- Au2GeTe3 (space group Cmc21): vdW-DF-cx density of states within about 0.4 eV of the Fermi level 0.401 states/eV per atom
- Ca10CuAg (space group I4/mmm): BLYP density of states within about 0.4 eV of the Fermi level 1.130 states/eV per atom
- hafnium(III) nitride (HfN) (space group P63/mmc): HSE06 density of states within about 0.4 eV of the Fermi level 0.201 states/eV per atom
- V2NiPd5 (space group I4/mmm): r2SCAN (remark: doubtful) density of states within about 0.4 eV of the Fermi level 0.932 states/eV per atom, spin polarisation near the Fermi level 72.79 %, highest zone-centre vibration of the computed cell 257.3 cm⁻¹, largest spin moment on one atom 1.788 μB, energy of mixing from VPd3 and VNi3 in the Pm-3m structure 26.70 meV/atom
- V2W (space group C2/m): r2SCAN density of states within about 0.4 eV of the Fermi level 1.119 states/eV per atom, highest zone-centre vibration of the computed cell 309.6 cm⁻¹
- 1T-platinum(IV) selenide (space group P-3m1): r2SCAN density of states within about 0.4 eV of the Fermi level 0.184 states/eV per atom
- TiRh2 (space group P2/m): rev-vdW-DF2 density of states within about 0.4 eV of the Fermi level 0.709 states/eV per atom
- Sc3Se2S (space group Cmcm): HSE06 density of states within about 0.4 eV of the Fermi level 0.436 states/eV per atom, highest zone-centre vibration of the computed cell 298.9 cm⁻¹, energy of mixing from ScS and ScSe in the P63/mmc structure 8.213 meV/atom
- ordered Mo0.5W1.5N (space group Pmm2): PBEsol density of states within about 0.4 eV of the Fermi level 0.358 states/eV per atom, highest zone-centre vibration of the computed cell 591.0 cm⁻¹, energy of mixing from Mo2N and W2N in the Pmmn structure 3.322 meV/atom
- MnVCo6Al4 (space group I4/mmm): r2SCAN+SOC (remark: doubtful) density of states within about 0.4 eV of the Fermi level 0.394 states/eV per atom, largest spin moment on one atom 3.271 μB, largest orbital moment on one atom, in size 0.029 μB
- CaMgScAg3 (space group I4/mmm): GAM density of states within about 0.4 eV of the Fermi level 0.744 states/eV per atom, energy of mixing from Ca2ScAg3 and Mg2ScAg3 in the P4/mmm structure 7.443 meV/atom
- W2GaC (space group Cm): PBEsol density of states within about 0.4 eV of the Fermi level 0.568 states/eV per atom
- Sr3Ga2S6 (space group I4/mmm): r2SCAN density of states within about 0.4 eV of the Fermi level 0.134 states/eV per atom
- MnFeSi8 (space group Cmmm): HSE12 density of states within about 0.4 eV of the Fermi level 0.163 states/eV per atom, spin polarisation near the Fermi level 4.74 %, largest spin moment on one atom 2.299 μB
- beryllium (Be) (space group P63/mmc): mBEEF density of states within about 0.4 eV of the Fermi level 0.058 states/eV per atom
- iridium(VI) oxide (IrO3) (space group R-3c): PBEsol density of states within about 0.4 eV of the Fermi level 0.549 states/eV per atom
- PdTe5 (space group P2/m): HSE06 density of states within about 0.4 eV of the Fermi level 0.314 states/eV per atom
- TaNbWZn (space group I4/mmm): r2SCAN+SOC density of states within about 0.4 eV of the Fermi level 0.485 states/eV per atom, energy of mixing from Nb2WZn and Ta2WZn in the P4/mmm structure 2.501 meV/atom
- Ta3Ge2Sn (space group P3m1): r2SCAN+SOC density of states within about 0.4 eV of the Fermi level 0.610 states/eV per atom
- Hf3As4 (space group I-43d): SG4 density of states within about 0.4 eV of the Fermi level 0.210 states/eV per atom
- YRh (space group P21/m): N12 density of states within about 0.4 eV of the Fermi level 0.525 states/eV per atom
- ZrTa3Cr8 (space group P-4m2): r2SCAN-L density of states within about 0.4 eV of the Fermi level 0.909 states/eV per atom
- ordered Sn3.5Si2.5C (space group R3m): PBEsol density of states within about 0.4 eV of the Fermi level 0.393 states/eV per atom
- ZrHf2O (space group Cmmm): PBEsol density of states within about 0.4 eV of the Fermi level 0.482 states/eV per atom, highest zone-centre vibration of the computed cell 524.4 cm⁻¹